Computed values

With a search for surface states (r2SCAN), we obtain for MgBe$_{2}$N$_{2}$ (P$\bar{3}$m1) a theoretical gap at the face of 3.13 eV.